{"compound": "H2S-covered zinc-blende ZnS(110) (one molecule per topmost Zn, degree of dissociation into SH and H equal to 1/3)", "system": "band of the S-H stretch of SH2 bonded to Zn (the 3rd highest in wavenumber of 6 such; one mode per cell), 1.2 nm² cell", "method": "r²SCAN+rVV10", "harmonic wavenumber [cm-1]": 2343, "anharmonic wavenumber (Morse estimate) [cm-1]": 2176, "harmonic wavenumber with D in place of H [cm-1]": 1685}
{"compound": "polar orthorhombic (Pca21) ZrO2 with Gd on 6.25% of the cation sites, Ge on 3.12% of the cation sites and compensating vacancies on 1.56% of the O sites", "system": "stress-free, one quasi-random Zr29Gd2GeO63 cell, uniform polarization reversal with oxygen crossing the cation planes, through Pbcm", "method": "r²SCAN+rVV10", "remark": "this method missed its lab check; real films switch at far lower fields", "intrinsic coercive field from the path's steepest slope (forward) [MV/cm]": 17.7, "intrinsic coercive field from the path's steepest slope (backward) [MV/cm]": 15.4}
{"compound": "bare Co(0001)", "system": "C atom (bonded to O and Mo, and to 3 Co of the surface; one of 2 alike) of intact adsorbed Mo(CO)6, coverage 1.19 per nm²", "method": "RPBE ΔSCF on r²SCAN+rVV10 geometries", "remark": "its lab check passed, but had no case like this; at best metastable, as a reacted form is lower", "core-level C 1s binding energy (from the Fermi level, calibrated to one measured line) [eV]": 285.17}
{"compound": "Si3N4 layer on the (001) surface of silicon", "system": "Si atom (bonded to 3 N at 1.68 to 1.75 Å and 1 Si at 2.39 Å; 0.8 Å into the amorphous Si3N4 from the interface) in a stack", "method": "PBEsol ΔSCF on HSE06 geometries", "remark": "atoms' shifts narrowly missed their lab check; one small model of the interface; the frozen core made Si's shifts 12% too large in test molecules; includes this model's interface dipole", "core-level Si 2p binding-energy shift (relative to the mean line inside the Si) [eV]": 1.42, "initial-state part of the Si 2p shift (relative to the mean line inside the Si) [eV]": 0.64, "final-state (screening) part of the Si 2p shift (relative to the mean line inside the Si) [eV]": 0.78}
{"compound": "zinc-blende GaAs", "space_group": "#216", "system": "oxygen in an interstitial position, charge 0, C1 symmetry, local vibrational mode: the 2nd highest of 2", "method": "HSE06 at r²SCAN's lattice", "harmonic wavenumber (64-site cell, one k-point) [cm-1]": 429}
{"compound": "amorphous HfO2 film surface with an areal OH density of 6.7/nm²", "system": "reaction O-H* + HfCp(NMe2)3 → O-Hf(C5H5)(NMe2)2* + HNMe2 (HfCp(NMe2)3 = (cyclopentadienyl)tris(dimethylamido)hafnium) at a full inhibitor layer of pyrrole (bound by pyrrole + OH* → C4H4N* + H2O; 3.3 per nm²), less one molecule per cell,, 1.19 nm² cell", "method": "optB88-vdW//r²SCAN+rVV10", "remark": "not checked against measurements; one patch of a glass that a learned potential made; the separated products may be too high", "reaction energy (from the separated reactants to the separated products) [eV]": -1.26}
{"compound": "OH-covered a-SiO2 with 4.1 OH nm⁻²", "system": "reaction O-H* + O-WCl4* → (O)2WCl3* + HCl (later ligand exchange; following O-H* + WCl5 → O-WCl4* + HCl; the grafted W is bonded to one O and one OH of the surface), 1.45 nm² cell", "method": "HSE06-D3(BJ)//r²SCAN+rVV10 with a ωB97M-V cluster correction", "remark": "not checked against measurements; one patch of a glass that a learned potential made", "reaction energy (to the separated products) [eV]": 0.97, "reaction energy (to the adsorbed products, before desorption) [eV]": 0.63, "desorption energy of the gaseous product [eV]": 0.34}
{"compound": "gas-phase reaction WF(OH)5 → WF(OH)4 + OH", "method": "ωB97M(2)//PBE0-D3(BJ)", "remark": "not checked against measurements", "bond dissociation enthalpy at 298 K [kJ/mol]": 341.6}
{"compound": "decomposition of the SiI adsorbate to I and Si adatoms on silicon-terminated tetragonal WSi2(112)", "method": "harmonic transition-state theory on optB88-vdW//rev-vdW-DF2", "remark": "the same calculation in rev-vdW-DF2 missed its lab check on barriers", "log10 of the forward rate constant in s⁻¹ (200 °C)": 11.7, "log10 of the forward rate constant in s⁻¹ (300 °C)": 11.8, "log10 of the forward rate constant in s⁻¹ (400 °C)": 11.9, "log10 of the backward rate constant in s⁻¹ (300 °C, per site at unit coverages)": 7.2}
{"compound": "NiSi2", "space_group": "Fm-3m", "system": "W on Ni's site", "method": "r²SCAN", "remark": "the real crystal may never be dilute in its defects", "relaxation volume (192-site supercell) [Å³]": 9.1, "distance from the defect atom to the nearest Si atom [Å]": 2.43, "Bader charge of the W defect atom [e]": -0.31}
{"compound": "Be–I bond cleavage on electron attachment to gas-phase BeI giving I⁻ and neutral Be", "method": "r²SCAN-D4//ωB97X-D3(BJ)", "remark": "not checked against measurements", "thermochemical threshold energy at 0 K [eV]": -0.27}
{"compound": "clean InP(110)", "system": "C atom (in C2H6N; bonded to 3 H and N; one of 2 alike) of the adsorbed product of the step Hf(NMe2)4 → Hf(NMe2)3* + NMe2*, coverage 0.68 per nm²", "method": "r²SCAN+rVV10", "remark": "the product may have lower forms", "shortest bond length C-H [Å]": 1.09, "longest bond length C-H [Å]": 1.10, "bond length C-N [Å]": 1.44, "height above the adsorbate-free surface's top heavy atom [Å]": 2.0}
{"compound": "amorphous In-Ga-Zn oxide (In:Ga:Zn = 5:1:6)", "system": "Zn atom (bonded to 4 O; 3.59 Å from the defect) at an O vacancy holding one H (charge +1; as H on metal; the missing O was bonded to 1 In, 1 Ga and 1 Zn; nearest metals Ga at 1.8 Å, In at 2.0 Å, Zn at 2.8 Å, In at 3.4 Å and Zn at 3.7 Å)", "method": "r²SCAN", "remark": "such values missed their lab check; a learned potential made the glass; the sign means little, as η is near 1", "quadrupole coupling C_Q of ⁶⁷Zn [MHz]": 18.2, "field-gradient asymmetry η": 0.90}
{"compound": "the reaction AlH2(acac)* → AlH(acac)* + H* on Ru(0001)", "system": "acac: acetylacetonate", "method": "r²SCAN+rVV10//rev-vdW-DF2", "remark": "the same calculation in rev-vdW-DF2 missed its lab check", "activation barrier from the adsorbed reactant [eV]": 0.07, "energy of the transition state relative to the gas-phase reactant [eV]": -3.96}
{"compound": "decomposition of adsorbed CHCCHCHCCHO to adsorbed CHCCHCHC and adsorbed HCO on the W(110) surface", "method": "optB88-vdW//rev-vdW-DF2", "remark": "the same calculation in rev-vdW-DF2 missed its lab check", "activation barrier from the adsorbed reactant [eV]": 0.83}
{"compound": "Ge (Fd-3m) with In on 3.12% of the Ge sites (1.4×10²¹ cm⁻³)", "system": "periodic array of neutral dopants, at the undoped r2SCAN lattice, no spin-orbit coupling, conduction band edge taken at L", "method": "TASK on r²SCAN geometries", "remark": "the same calculation in HSE06 missed its lab check", "rise of the absorption edge (undoped host with as many holes in rigid bands) [eV]": 0.974, "optical effective mass (undoped host with as many holes in rigid bands) [m_e]": 0.297, "unscreened plasma energy (undoped host with as many holes in rigid bands) [eV]": 2.52}
{"compound": "gaseous Ta(NtBu)F3⁻", "system": "doublet, anion of: (tert-butylimido)trifluorotantalum", "method": "ωB97X-D3(BJ)", "largest F-Ta-N angle [degrees]": 135}
{"compound": "single Cl-for-Si substitution 0.6 Å beneath the terminating Ni layer of δ-Ni2Si(100)", "system": "axes b < a < c, Cl relaxes off the site", "method": "rev-vdW-DF2", "remark": "this method missed its lab check on pure metals; the clean slab may be magnetic", "substitution energy (Cl taken from gaseous HCl minus ½ H2, Si returned to solid Si) [eV]": 0.63}
{"compound": "amorphous multicomponent oxide with In, Ga and Zn cations in a mole ratio of 1:1:2", "system": "O atom (bonded to 1 In, 1 Ga and 2 Zn; to 1 In, 1 Ga and 1 Zn without the defect; 3.52 Å from the defect) at an O vacancy (charge +2; the missing O was bonded to 1 In and 3 Zn; nearest metals Zn at 2.0 Å, Zn at 2.0 Å, Zn at 2.3 Å, In at 2.4 Å and In at 3.3 Å)", "method": "r²SCAN", "remark": "such values missed their lab check; a learned potential made the glass; includes a lasting rearrangement of the glass", "quadrupole coupling C_Q of ¹⁷O [MHz]": 3.47, "field-gradient asymmetry η": 0.67}
{"compound": "4H polytype of SiC (P6₃mc) with aluminum substituted for 6.25% of its carbon atoms (3.0×10²¹ dopants per cm³)", "system": "periodic array of neutral dopants, site beside 4 Si (hexagonal), at the undoped r2SCAN lattice, site symmetry 3m, no spin-orbit coupling", "method": "TASK on r²SCAN geometries", "remark": "not checked against measurements; another form is close in energy, and other methods may prefer it; one dopant per cell can't show mixed charge states", "number of free carriers per dopant in the host's bands": 0.00}
{"compound": "gas-phase fragmentation of the CF3OO⁻ anion to O⁻ and neutral CF3O", "system": "parent molecule: trifluoromethylperoxyl radical", "method": "ωB97M-V//ωB97X-D3(BJ)", "remark": "not checked against measurements", "dissociation energy at 0 K [eV]": 3.59}
{"compound": "polar orthorhombic (Pca21) Hf0.5Zr0.5O2 with Ca on 3.12% of the cation sites and compensating vacancies on 1.56% of the O sites", "system": "(001) film at -1% biaxial strain, one quasi-random Zr16Hf15CaO63 cell, uniform polarization reversal through the tetragonal structure", "method": "r²SCAN+rVV10", "remark": "this method missed its lab check; real films switch at far lower fields", "intrinsic coercive field from the path's steepest slope (forward) [MV/cm]": 10.4, "intrinsic coercive field from the path's steepest slope (backward) [MV/cm]": 8.6}
{"compound": "HfN", "space_group": "Fm-3m", "system": "Ru migration by the interstitial mechanism", "method": "RPBE on r²SCAN geometries", "remark": "not checked against measurements; sensitive to the numerical settings", "migration barrier (in all three dimensions) [eV]": 0.34, "solution energy at the highest saddle (against bulk Ru) [eV]": 9.03, "migration barrier as a true interstitial, never resting on a host atom's site [eV]": 0.17}
{"compound": "CoSi", "space_group": "P213", "system": "free-standing 0.75 nm diameter [111] nanowire, 32 atoms per repeat, as Co16Si16, 300 K, current along the wire", "method": "r²SCAN", "remark": "not checked against measurements; partly reconstructed from the ideal cut; a lower magnetic state may have been missed; magnetic here, unlike the bulk, perhaps spuriously", "ballistic conductance (Fermi level shifted by -0.2 eV) [G₀]": 1.15, "ballistic conductance (Fermi level shifted by -0.1 eV) [G₀]": 0.834, "ballistic conductance (Fermi level shifted by +0.1 eV) [G₀]": 0.671, "ballistic conductance (Fermi level shifted by +0.2 eV) [G₀]": 1.43}
{"compound": "YRu2Si2", "space_group": "#139", "system": "r2SCAN structure", "method": "PBEsol + Boltzmann transport with a constant mean free path", "remark": "the same calculation in r2SCAN missed its lab check", "apparent carrier density from the size of the mean Hall coefficient at 295 K [×10²² cm⁻³]": 4.50, "Hall mobility at 295 K per nm of mean free path [cm²/(V s)]": 1.07}
{"compound": "gas-phase dissociative ionization e⁻ + GaMe2(vinyl) → GaMe(vinyl)⁺ + CH3 + 2 e⁻", "method": "B2GP-PLYP-D3(BJ)//ωB97X-D3(BJ)", "remark": "not checked against measurements", "thermochemical threshold energy at 0 K [eV]": 9.13}
{"compound": "Rh", "space_group": "#225", "system": "exchange of a solute Sn atom with a neighboring Rh vacancy, 2.69 Å jump with fractional vector 0, 0.5, 0.5", "method": "PBEsol + a wind-force scattering model", "remark": "the same calculation in r2SCAN missed its lab check; its sign is often wrong in transition metals", "electron-wind coefficient K, the wind's effective charge times the resistivity (negative if pushed along the electron flow) (current along the jump) [μΩ cm]": 67}
{"compound": "wurtzite AlN with Zr on 6.25% of the cation sites and compensating vacancies on 2.08% of the cation sites", "system": "(0001) film at +1% biaxial strain, one quasi-random Al44Zr3N48 cell", "method": "r²SCAN+rVV10", "volume per cation site [Å³]": 21.56, "c/a ratio": 1.547, "mean internal parameter u": 0.3910, "mean in-plane stress (positive if tensile) [GPa]": 4.2}
{"compound": "rutile SnO2", "system": "oxygen–tin divacancy, charge -1, spin 1/2, about C1 symmetry, nucleus: Sn with 6 O at 1.97 to 2.10 Å, 3.82 Å from the atom with the most spin", "method": "PBEsol on HSE06 geometries", "remark": "the isotropic part lacks core polarization", "isotropic ¹¹⁹Sn hyperfine coupling a [MHz]": 52.4, "axial ¹¹⁹Sn hyperfine coupling b (A∥ = a + 2b) [MHz]": -0.35}
{"compound": "amorphous InGaZnO4 of low density (4.75 g/cm³)", "system": "O atom (neighbours Ga at 1.89 Å (which has 4 O), Ga at 1.90 Å (4 O), In at 2.15 Å (5 O)), defect-free, quenched sample 2, 1 eV broadening, energy scale calibrated to ZnO's measured peak", "method": "LAK with a full core hole on r²SCAN geometries", "remark": "not checked against measurements; a learned potential made the glass", "peak cross-section of the O K-edge absorption (1st of 3 peaks) [Mb]": 1.10, "peak cross-section of the O K-edge absorption (2nd of 3 peaks) [Mb]": 0.97, "peak cross-section of the O K-edge absorption (3rd of 3 peaks) [Mb]": 0.75}
{"compound": "α-quartz GeO2", "space_group": "P3121", "system": "Ga on Ge's site, in the growth that favours it most, with chemical potentials relative to the elements of -3.61 eV for Ga and -3.08 eV for Ge", "method": "r²SCAN with HSE06 band edges + a polaron self-interaction correction", "remark": "not checked against measurements", "formation energy with Fermi level at valence band top (charge 0) [eV]": 2.20}
{"compound": "gaseous CH2FCH2F⁺", "system": "doublet, cation of: 1,2-difluoroethane", "method": "ωB97X-D3(BJ)", "zero-point energy [eV]": 1.585, "lowest harmonic wavenumber [cm-1]": 113, "highest harmonic wavenumber [cm-1]": 3216}